Relaxed structures from a DFT study of a Si vacancy near the interface of SiO2 on 4H-SiC(1-100)

They can include metastable forms and reference structures, such as a clean host or a free molecule. Learned potentials proposed many of the starting structures, and made any amorphous part.

A periodic cell (C80H4O69Si111, charge +1, net moment 1 μB), relaxed in r2SCAN:
264
Lattice="12.3112 0 0 0 10.0772 0 -0.1149 0.7693 25.09" pbc="T T T"
Si 7.633 5.185 0.186
Si 4.542 5.295 0.172
C 7.77 7.089 0.201
C 1.505 7.201 0.234
C 4.617 7.209 0.155
H 3.054 10.046 0.168
Si 10.763 5.163 0.344
Si 1.494 5.311 0.308
C 10.754 7.055 0.365
Si 6.109 2.711 1.134
Si 3.041 2.802 1.12
C 6.087 4.595 1.057
C 9.165 4.562 1.126
Si 3.069 7.781 1.125
Si 6.174 7.791 1.051
Si -0.002 2.672 1.15
Si 9.197 2.718 1.218
C 0.003 4.557 1.171
C 3.047 4.695 1.186
Si 9.224 7.78 1.187
Si 12.295 7.781 1.17
C 3.058 9.65 1.193
C 6.179 9.674 1.155
C 9.204 9.675 1.169
C 12.248 9.66 1.183
Si 1.512 0.216 2.029
Si 4.607 0.222 2.016
C 1.54 2.108 2.029
C 4.565 2.12 2.005
Si 7.677 0.21 2.079
Si 10.736 0.21 2.08
C 7.647 2.107 2.066
C 10.756 2.104 2.066
Si 6.123 5.237 2.876
Si 9.193 5.234 2.908
Si 12.295 5.223 2.941
Si 3.058 5.271 2.947
C -0.012 7.124 2.934
C 6.161 7.137 2.859
C 9.218 7.131 2.94
C 3.067 7.159 2.921
Si 1.524 2.729 3.81
Si 4.583 2.728 3.794
Si 7.664 2.729 3.823
Si 10.753 2.729 3.825
C 1.52 4.619 3.845
C 4.597 4.619 3.81
C 7.659 4.616 3.806
C 10.739 4.615 3.813
Si 1.524 7.769 3.815
Si 4.617 7.771 3.784
Si 7.68 7.757 3.808
Si 10.759 7.758 3.812
C 7.68 9.645 3.84
C 10.747 9.648 3.84
C 1.513 9.657 3.813
C 4.608 9.659 3.804
Si -0.019 0.214 4.7
Si 3.059 0.203 4.689
Si 6.137 0.205 4.701
Si 9.214 0.211 4.715
C -0.02 2.112 4.709
C 3.054 2.099 4.697
C 6.125 2.098 4.691
C 9.214 2.109 4.718
Si 1.511 5.246 5.617
Si 4.6 5.242 5.585
Si 7.675 5.246 5.588
Si 10.746 5.252 5.584
C 1.518 7.14 5.61
C 4.612 7.139 5.585
C 7.689 7.137 5.599
C 10.757 7.142 5.583
Si -0.028 2.734 6.482
Si 3.052 2.719 6.464
Si 6.135 2.717 6.454
Si 9.219 2.733 6.492
C 3.059 4.609 6.498
C 6.135 4.605 6.47
C 9.224 4.63 6.501
C 12.267 4.631 6.514
Si 3.064 7.757 6.48
Si 6.155 7.759 6.477
Si 9.24 7.779 6.471
Si 12.276 7.778 6.469
C 3.056 9.645 6.476
C 6.144 9.646 6.481
C -0.02 9.659 6.473
C 9.222 9.659 6.484
C 4.597 2.088 7.324
Si 4.599 10.27 7.346
C 1.502 2.094 7.353
C 7.677 2.092 7.353
C 10.759 2.11 7.407
Si 1.513 10.278 7.356
Si 7.685 10.275 7.36
Si 10.76 10.275 7.362
Si 6.143 5.228 8.235
Si 3.052 5.228 8.28
Si 9.26 5.289 8.28
Si 12.225 5.286 8.294
C 3.037 7.124 8.278
C 6.2 7.122 8.259
C 9.41 7.228 8.309
C 12.115 7.225 8.3
C 10.768 7.907 8.755
Si 1.48 2.698 9.117
Si 4.601 2.708 9.072
Si 7.687 2.701 9.117
C 1.468 4.608 9.147
C 7.691 4.611 9.101
Si 4.636 7.733 9.141
Si 1.456 7.763 9.141
C 10.766 9.45 9.095
C 1.507 9.634 9.145
C 4.605 9.617 9.119
C 7.693 9.633 9.143
Si 10.758 2.714 9.197
C 4.616 4.598 9.168
Si 7.764 7.764 9.16
C 10.731 4.643 9.265
C 3.052 2.051 9.906
C 9.224 2.028 10.023
C 6.122 2.07 9.954
Si -0.041 10.204 10.042
Si 3.064 10.227 9.996
Si 9.253 10.189 10.021
Si 6.14 10.26 9.987
C -0.026 2.057 10.101
Si 1.479 5.217 10.916
Si 7.647 5.213 10.851
C 1.471 7.109 10.926
C 4.673 7.1 10.931
Si 4.649 5.204 10.981
C 7.734 7.107 10.954
Si 10.708 5.228 11.084
Si 3.036 2.684 11.607
Si 6.07 2.656 11.709
C 3.027 4.577 11.746
Si 9.223 2.644 11.793
C 9.111 4.546 11.813
Si 3.108 7.689 11.774
Si 6.185 7.789 11.841
C 3.072 9.554 11.781
C 9.259 9.617 11.838
C 6.146 9.657 11.755
Si -0.024 2.714 11.921
C 6.21 4.53 11.866
C -0.044 4.635 11.95
Si -0.02 7.736 11.862
C -0.051 9.58 11.862
Si 9.183 7.742 11.983
C 1.606 2.023 12.641
C 4.515 2.071 12.586
C 7.612 2.085 12.623
Si 4.593 10.259 12.649
C 10.736 2.055 12.727
Si 1.566 10.183 12.682
Si 7.654 10.287 12.669
Si 10.761 10.261 12.809
O 8.694 4.892 13.169
O 3.259 6.914 13.224
O 12.202 7.069 13.339
Si 7.141 4.406 13.543
Si 2.986 5.318 13.456
O 6.37 7.482 13.47
O 8.951 7.518 13.599
Si 0.075 5.463 13.653
H 10.67 2.445 13.753
O 2.114 2.486 13.94
O 7.314 2.788 13.882
Si 3.762 2.749 14.127
H 4.622 9.795 14.051
O 1.563 5.231 14.21
O 1.695 9.66 14.203
O 7.608 9.702 14.19
O 4.001 4.379 14.316
Si 7.613 8.077 14.39
O 10.823 9.796 14.372
O 11.363 5.046 14.815
O 6.647 5.085 14.882
O 4.195 2.055 15.489
O 2.769 7.707 15.745
Si 1.74 8.966 15.67
Si 11.168 9.385 15.915
O 7.589 7.814 15.976
O 0.214 8.489 15.966
Si 11.307 4.653 16.393
Si 6.094 5.14 16.405
O 5.053 6.384 16.437
O 10.995 3.067 16.469
O 9.918 8.651 16.591
O 2.265 10.083 16.729
O 11.497 0.589 16.819
Si 3.97 7.5 16.836
Si 4.18 2.817 16.925
O 5.473 3.759 16.966
O 2.936 3.84 17.077
O 0.429 4.909 17.14
O 10.094 5.44 17.089
O 4.603 9.005 17.081
O 7.396 5.268 17.3
Si 8.48 8.346 17.274
Si 11.684 2.012 17.489
O 0.926 2.403 17.71
Si 3.567 10.127 17.716
Si 1.52 3.908 17.84
O 4.15 1.549 17.934
Si 8.783 5.524 18.04
O 7.761 9.641 17.977
O 3.252 7.074 18.226
O 8.666 7.135 18.368
O 11.028 2.14 18.949
O 8.893 4.357 19.173
O 3.156 9.568 19.179
O 1.803 4.324 19.37
Si 8.022 10.205 19.516
Si 3.331 7.995 19.565
O 9.599 9.787 19.608
O 7.895 1.784 19.8
O 4.822 7.782 20.139
Si 8.564 3.242 20.343
O 11.697 8.15 20.343
O 2.091 7.581 20.485
O 7.021 9.314 20.484
Si 11.286 2.155 20.552
Si 10.678 9.37 20.738
Si 1.208 4.335 20.877
O 0.21 3.073 21.027
O 11.546 10.71 21.049
O 9.911 2.785 21.124
O 0.384 5.728 21.067
Si 0.609 7.335 21.077
Si 6.113 8.064 21.068
O 6.935 6.67 21.234
O 7.785 4.176 21.455
O 2.448 4.153 21.939
O 9.671 8.984 21.934
Si 7.801 5.65 22.166
O 9.24 6.433 22.354
O 5.494 8.336 22.53
O 0.618 7.905 22.577
Si 9.374 7.904 23.063
O 2.944 8.974 23.107
Si 2.755 4.52 23.485
Si 1.413 8.805 23.636
Si 4.481 8.939 23.609
O 7.309 5.481 23.717
O 0.78 10.321 23.677
O 4.975 10.505 23.731
O 7.654 0.92 23.85
O 4.105 5.432 23.754
O 10.504 0.892 23.88
O 1.47 5.435 23.902
O 7.998 8.26 23.899
H 10.707 5.509 24.026
O 10.652 8.146 24.039
Si 6.178 1.134 24.545
Si 11.995 1.058 24.552
Si 9.079 1.228 24.588
O 2.87 3.276 24.566
O 5.966 2.744 24.746
O -0.08 2.677 24.761
O 9.088 2.849 24.808

A periodic cell (C80H4O69Si111, charge +1, net moment 1 μB), relaxed in r2SCAN:
264
Lattice="12.3112 0 0 0 10.0772 0 -0.1149 0.7693 25.09" pbc="T T T"
Si 7.627 5.167 0.184
Si 4.533 5.279 0.178
C 7.765 7.072 0.213
C 1.496 7.183 0.246
C 4.611 7.193 0.17
H 3.031 10.03 0.193
Si 1.485 5.294 0.317
Si 10.755 5.145 0.35
C 10.747 7.037 0.377
Si 6.102 2.695 1.143
Si 3.032 2.786 1.126
C 9.158 4.543 1.133
C 6.081 4.579 1.06
Si 3.058 7.763 1.141
Si 6.17 7.774 1.067
Si 9.19 2.7 1.229
Si 12.301 2.653 1.163
C -0.006 4.538 1.181
C 3.039 4.679 1.194
Si 9.218 7.76 1.203
Si 12.288 7.762 1.187
C 3.045 9.631 1.218
C 12.24 9.64 1.204
C 6.174 9.657 1.176
C 9.198 9.655 1.19
Si 4.598 0.207 2.029
C 1.532 2.09 2.041
C 4.556 2.104 2.011
Si 1.498 0.197 2.054
Si 7.674 0.192 2.099
Si 10.729 0.189 2.099
C 7.64 2.088 2.077
C 10.748 2.083 2.08
Si 6.116 5.221 2.88
Si 9.185 5.214 2.915
Si 12.287 5.204 2.95
C 3.051 7.143 2.943
C 6.158 7.121 2.878
Si 3.048 5.254 2.954
C 9.213 7.111 2.958
C 12.289 7.104 2.953
Si 1.518 2.711 3.819
Si 4.575 2.715 3.798
Si 7.654 2.71 3.831
Si 10.746 2.707 3.836
C 4.589 4.604 3.813
C 7.65 4.599 3.811
C 10.731 4.593 3.821
Si 1.504 7.748 3.848
Si 7.681 7.736 3.834
Si 10.752 7.732 3.838
Si 4.606 7.756 3.796
C 1.496 9.637 3.848
C 4.598 9.644 3.816
C 1.513 4.602 3.853
C 7.679 9.625 3.869
C 10.74 9.622 3.867
Si 3.051 0.19 4.705
Si 6.127 0.192 4.712
Si 9.216 0.186 4.742
Si 12.272 0.19 4.734
C 3.048 2.085 4.705
C 6.116 2.084 4.695
C 9.205 2.08 4.725
C 12.284 2.083 4.72
Si 1.504 5.231 5.625
Si 4.591 5.232 5.586
Si 7.664 5.23 5.592
Si 10.739 5.225 5.593
C 4.599 7.13 5.59
C 7.697 7.123 5.635
C 10.749 7.115 5.61
C 1.486 7.128 5.656
Si -0.024 2.718 6.48
Si 3.048 2.712 6.468
Si 6.122 2.71 6.456
Si 9.2 2.716 6.486
C 3.053 4.601 6.5
C 6.123 4.596 6.469
C 9.208 4.597 6.485
C 12.267 4.6 6.504
Si 3.051 7.747 6.495
Si 6.144 7.748 6.482
Si 9.258 7.734 6.541
C 3.044 9.635 6.489
C 6.135 9.636 6.487
C 9.229 9.629 6.545
C 12.262 9.63 6.549
Si 12.233 7.735 6.555
C 4.589 2.082 7.329
Si 10.745 0.248 7.388
C 1.498 2.085 7.359
C 7.664 2.083 7.353
C 10.751 2.107 7.398
Si 1.509 10.272 7.375
Si 4.591 10.265 7.353
Si 7.669 10.27 7.366
Si 6.128 5.229 8.234
Si 3.051 5.229 8.282
Si 9.225 5.212 8.267
Si 12.242 5.215 8.289
C 3.029 7.126 8.282
C 6.18 7.123 8.25
C 9.391 7.123 8.364
C 12.088 7.129 8.387
Si 1.498 2.714 9.118
Si 4.596 2.71 9.078
Si 7.659 2.717 9.113
C 1.486 4.598 9.148
C 7.661 4.598 9.097
Si 4.628 7.731 9.148
C 1.462 9.631 9.149
C 4.601 9.616 9.119
C 7.729 9.631 9.13
Si 10.753 2.723 9.18
C 4.609 4.601 9.169
C 10.726 4.573 9.203
C 10.722 7.4 9.155
Si 1.446 7.736 9.17
Si 7.746 7.739 9.153
C 3.051 2.052 9.913
C 6.114 2.07 9.956
C 9.203 2.1 10.014
Si 3.059 10.233 10.012
Si 6.143 10.266 9.995
Si 9.238 10.327 10.017
C -0.013 2.121 10.104
Si -0.001 10.34 10.093
C 10.735 7.158 10.717
Si 7.649 5.233 10.844
Si 1.485 5.235 10.918
C 1.528 7.126 10.937
C 4.676 7.115 10.93
C 7.689 7.13 10.916
Si 4.65 5.222 10.985
Si 10.724 5.246 10.979
Si 3.037 2.705 11.615
Si 6.069 2.678 11.712
C 3.031 4.594 11.747
Si 12.249 7.756 11.693
Si 9.22 2.697 11.798
C 9.128 4.574 11.774
Si 3.122 7.704 11.773
Si 6.194 7.797 11.825
Si 9.212 7.808 11.763
C -0.037 9.624 11.83
C 3.081 9.574 11.784
C 6.151 9.673 11.755
C 9.27 9.687 11.764
Si -0.018 2.763 11.936
C 6.212 4.548 11.855
C -0.053 4.647 11.909
C 1.607 2.047 12.645
C 4.515 2.097 12.595
C 7.615 2.111 12.614
Si 7.673 10.323 12.633
C 10.736 2.083 12.716
Si 1.572 10.217 12.672
Si 4.601 10.282 12.653
Si 10.771 10.286 12.783
O 8.703 4.928 13.151
O 3.306 6.943 13.226
O 12.057 7.098 13.186
O 6.449 7.48 13.44
O 9.053 7.547 13.402
Si 7.157 4.434 13.526
Si 2.972 5.36 13.452
Si 0.024 5.532 13.581
H 10.668 2.467 13.745
O 2.108 2.527 13.944
O 7.317 2.815 13.874
Si 3.753 2.786 14.134
O 1.521 5.341 14.149
O 7.712 9.694 14.133
H 4.638 9.81 14.052
O 1.707 9.681 14.188
O 3.963 4.417 14.335
Si 7.75 8.061 14.284
O 10.837 9.804 14.34
O 11.363 5.099 14.788
O 6.623 5.101 14.854
O 4.202 2.086 15.488
O 2.814 7.731 15.729
Si 1.773 8.981 15.651
O 7.733 7.79 15.876
O 0.249 8.49 15.931
Si 11.213 9.403 15.879
O 11.039 3.096 16.436
Si 11.346 4.685 16.358
Si 6.117 5.155 16.389
O 5.097 6.414 16.46
O 9.987 8.686 16.609
O 11.573 0.623 16.748
O 2.29 10.097 16.716
Si 4 7.523 16.835
Si 4.202 2.84 16.928
O 5.498 3.778 16.968
O 2.968 3.872 17.088
O 0.469 4.939 17.105
O 10.143 5.454 17.091
O 4.628 9.026 17.094
O 7.448 5.261 17.242
Si 8.53 8.345 17.226
Si 11.721 2.033 17.453
O 0.953 2.436 17.71
Si 3.583 10.145 17.715
Si 1.544 3.943 17.831
O 4.167 1.568 17.933
O 7.781 9.625 17.936
Si 8.813 5.528 18.012
O 3.254 7.096 18.213
O 8.684 7.139 18.332
O 11.041 2.116 18.908
O 8.896 4.361 19.15
O 3.16 9.585 19.176
O 1.81 4.359 19.366
Si 8.016 10.195 19.48
Si 3.321 8.009 19.556
O 9.588 9.777 19.609
O 7.892 1.779 19.767
O 4.802 7.78 20.153
Si 8.562 3.24 20.311
O 11.681 8.144 20.355
Si 11.288 2.148 20.513
O 2.073 7.595 20.468
O 7.008 9.308 20.451
Si 10.666 9.369 20.74
Si 1.205 4.337 20.866
O 0.21 3.069 20.989
O 11.538 10.709 21.036
O 9.913 2.78 21.083
O 0.38 5.727 21.074
Si 0.601 7.335 21.076
Si 6.105 8.066 21.062
O 6.928 6.672 21.235
O 7.792 4.175 21.435
O 2.435 4.142 21.942
O 9.667 8.988 21.948
Si 7.8 5.645 22.157
O 9.236 6.432 22.355
O 5.499 8.346 22.533
O 0.617 7.896 22.582
Si 9.371 7.899 23.07
O 2.941 8.956 23.122
Si 2.743 4.506 23.488
Si 1.409 8.789 23.647
Si 4.479 8.926 23.618
O 7.31 5.469 23.712
O 0.776 10.304 23.696
O 4.093 5.419 23.761
O 4.963 10.493 23.757
O 7.648 0.898 23.87
O 10.498 0.869 23.899
O 1.459 5.42 23.911
O 7.998 8.251 23.915
H 10.698 5.493 24.032
O 10.649 8.131 24.051
Si 11.988 1.038 24.569
Si 6.173 1.117 24.564
Si 9.073 1.206 24.605
O 2.859 3.263 24.572
O -0.089 2.658 24.776
O 5.963 2.727 24.757
O 9.084 2.828 24.821

A periodic cell (C80H4O69Si111, charge +2), relaxed in r2SCAN:
264
Lattice="12.3112 0 0 0 10.0772 0 -0.1149 0.7693 25.09" pbc="T T T"
Si 7.626 5.169 0.178
Si 4.532 5.281 0.174
C 7.764 7.074 0.21
C 1.497 7.185 0.243
C 4.611 7.195 0.169
H 3.031 10.031 0.189
Si 10.755 5.147 0.344
Si 1.486 5.296 0.311
C 10.746 7.039 0.373
Si 6.101 2.698 1.139
Si 3.033 2.788 1.121
C 9.158 4.545 1.131
C 6.081 4.582 1.061
Si 3.058 7.765 1.134
Si 6.169 7.776 1.06
Si 9.19 2.702 1.224
Si 12.302 2.656 1.157
C -0.006 4.541 1.179
C 3.039 4.681 1.194
Si 9.217 7.762 1.195
Si 12.289 7.764 1.177
C 3.045 9.633 1.215
C 12.24 9.642 1.199
C 6.173 9.66 1.173
C 9.198 9.657 1.185
Si 1.499 0.2 2.045
Si 4.598 0.209 2.023
C 1.532 2.092 2.04
C 4.556 2.107 2.011
Si 7.673 0.194 2.09
Si 10.728 0.191 2.089
C 7.64 2.091 2.076
C 10.748 2.085 2.078
Si 6.115 5.223 2.875
Si 9.184 5.216 2.908
Si 12.288 5.205 2.942
Si 3.049 5.257 2.95
C 3.051 7.145 2.943
C 6.158 7.123 2.879
C 12.29 7.106 2.949
C 9.212 7.112 2.955
Si 1.52 2.714 3.813
Si 4.574 2.717 3.793
Si 7.652 2.713 3.825
Si 10.746 2.709 3.829
C 4.59 4.607 3.814
C 7.651 4.602 3.811
C 10.731 4.594 3.819
Si 7.68 7.739 3.826
Si 10.752 7.736 3.821
Si 1.504 7.751 3.84
Si 4.606 7.759 3.791
C 1.497 9.639 3.845
C 4.598 9.646 3.815
C 1.512 4.604 3.854
C 7.677 9.627 3.865
C 10.74 9.625 3.863
Si 3.052 0.192 4.699
Si 6.126 0.194 4.706
Si 9.213 0.188 4.728
Si 12.275 0.192 4.721
C 3.047 2.087 4.705
C 6.116 2.086 4.695
C 9.205 2.083 4.726
C 12.284 2.087 4.721
Si 1.51 5.233 5.619
Si 4.591 5.234 5.581
Si 7.659 5.232 5.585
Si 10.739 5.225 5.581
C 4.6 7.131 5.593
C 7.699 7.125 5.638
C 10.75 7.114 5.599
C 1.485 7.129 5.66
Si -0.021 2.716 6.476
Si 3.05 2.713 6.464
Si 6.12 2.711 6.451
Si 9.197 2.715 6.483
C 3.054 4.603 6.501
C 6.123 4.598 6.47
C 9.209 4.607 6.489
C 12.265 4.608 6.506
Si 9.265 7.735 6.518
Si 12.227 7.737 6.532
Si 3.053 7.75 6.492
Si 6.143 7.753 6.479
C 3.044 9.638 6.489
C 6.135 9.638 6.486
C 9.226 9.625 6.542
C 12.264 9.626 6.546
C 4.589 2.084 7.331
Si 10.744 0.249 7.354
C 1.498 2.086 7.361
C 7.665 2.084 7.355
C 10.751 2.103 7.397
Si 1.512 10.272 7.371
Si 4.591 10.268 7.351
Si 7.666 10.271 7.362
Si 6.125 5.231 8.229
Si 3.055 5.231 8.278
Si 9.228 5.186 8.268
Si 12.24 5.188 8.287
C 3.027 7.127 8.284
C 6.184 7.125 8.251
C 9.424 7.147 8.385
C 12.058 7.149 8.404
Si 1.499 2.712 9.117
Si 4.595 2.713 9.077
Si 7.657 2.715 9.111
C 7.664 4.607 9.099
C 1.463 9.628 9.149
C 4.601 9.619 9.12
C 7.726 9.628 9.13
Si 10.754 2.701 9.18
C 1.482 4.607 9.15
C 4.61 4.604 9.171
C 10.725 4.557 9.205
C 10.727 7.309 9.158
Si 1.461 7.737 9.186
Si 4.629 7.735 9.152
Si 7.733 7.742 9.169
C 3.051 2.056 9.916
C 6.115 2.073 9.959
C 9.202 2.096 10.018
Si 3.063 10.236 10.016
Si 6.138 10.268 9.998
Si 9.218 10.326 10.03
C -0.013 2.116 10.106
Si 0.019 10.337 10.107
C 10.74 7.184 10.674
Si 7.64 5.234 10.85
Si 1.491 5.235 10.924
C 1.536 7.125 10.945
C 4.676 7.118 10.932
C 7.68 7.129 10.921
Si 4.648 5.224 10.989
Si 10.725 5.218 10.979
Si 3.038 2.708 11.622
Si 6.067 2.679 11.718
Si -0.045 7.759 11.693
Si 9.222 2.695 11.803
C 3.031 4.597 11.751
C 9.125 4.585 11.781
Si 3.131 7.709 11.783
Si 6.186 7.801 11.836
Si 9.188 7.81 11.77
C -0.037 9.621 11.835
C 3.083 9.579 11.787
C 6.15 9.676 11.758
C 9.27 9.683 11.769
Si -0.019 2.759 11.941
C 6.211 4.548 11.858
C -0.056 4.654 11.906
C 4.514 2.101 12.601
C 7.616 2.114 12.618
Si 7.669 10.323 12.643
C 1.606 2.051 12.651
C 10.736 2.082 12.721
Si 1.577 10.217 12.687
Si 4.601 10.287 12.663
Si 10.771 10.282 12.795
O 8.705 4.92 13.153
O 3.315 6.947 13.23
O 12.019 7.093 13.166
O 6.448 7.482 13.445
O 9.047 7.537 13.4
Si 7.152 4.433 13.536
Si 2.972 5.367 13.46
Si 0.011 5.536 13.589
H 10.668 2.463 13.751
O 2.105 2.535 13.946
O 7.318 2.814 13.876
Si 3.752 2.791 14.147
O 1.513 5.362 14.138
O 7.716 9.691 14.137
H 4.64 9.81 14.059
O 1.712 9.675 14.195
O 3.958 4.421 14.339
Si 7.748 8.058 14.298
O 10.835 9.793 14.342
O 11.354 5.098 14.79
O 6.614 5.104 14.855
O 4.205 2.087 15.494
O 2.819 7.727 15.732
Si 1.777 8.975 15.665
O 7.737 7.787 15.882
O 0.25 8.484 15.928
Si 11.215 9.399 15.89
O 11.04 3.098 16.439
Si 11.349 4.685 16.369
Si 6.121 5.154 16.401
O 5.103 6.413 16.47
O 9.986 8.684 16.614
O 11.581 0.626 16.739
O 2.293 10.095 16.722
Si 4.003 7.521 16.846
Si 4.208 2.838 16.94
O 5.505 3.774 16.972
O 2.975 3.872 17.09
O 0.48 4.94 17.093
O 10.154 5.462 17.103
O 4.63 9.025 17.099
O 7.466 5.256 17.229
Si 8.531 8.344 17.239
Si 11.723 2.033 17.456
O 0.956 2.439 17.706
Si 3.585 10.142 17.727
Si 1.548 3.944 17.832
O 4.17 1.564 17.94
O 7.778 9.625 17.937
Si 8.82 5.526 18.02
O 3.253 7.093 18.218
O 8.681 7.136 18.34
O 11.043 2.107 18.908
O 8.898 4.357 19.152
O 3.159 9.581 19.184
O 1.81 4.363 19.365
Si 8.014 10.195 19.483
Si 3.318 8.004 19.565
O 9.586 9.773 19.604
O 7.891 1.777 19.769
O 4.798 7.774 20.161
Si 8.564 3.235 20.314
O 11.674 8.137 20.354
O 7.006 9.306 20.45
Si 11.289 2.142 20.514
O 2.067 7.59 20.471
Si 10.663 9.365 20.737
Si 1.204 4.334 20.865
O 0.214 3.062 20.986
O 11.537 10.703 21.037
O 9.915 2.775 21.085
O 0.375 5.721 21.077
Si 0.594 7.328 21.075
Si 6.106 8.063 21.062
O 6.93 6.669 21.234
O 7.793 4.171 21.438
O 2.435 4.14 21.94
O 9.661 8.989 21.945
Si 7.799 5.641 22.154
O 9.234 6.429 22.361
O 5.507 8.345 22.537
O 0.611 7.892 22.581
Si 9.368 7.9 23.065
O 2.941 8.953 23.117
Si 2.744 4.505 23.482
Si 1.408 8.788 23.638
Si 4.479 8.927 23.612
O 7.306 5.468 23.712
O 0.779 10.306 23.694
O 4.093 5.419 23.76
O 4.958 10.495 23.757
O 7.646 0.901 23.866
O 10.499 0.871 23.896
O 1.46 5.418 23.91
O 7.998 8.256 23.916
H 10.7 5.489 24.028
O 10.647 8.134 24.049
Si 11.989 1.041 24.559
Si 6.171 1.12 24.556
Si 9.072 1.209 24.595
O 2.86 3.263 24.572
O -0.088 2.66 24.774
O 5.962 2.73 24.756
O 9.083 2.83 24.819
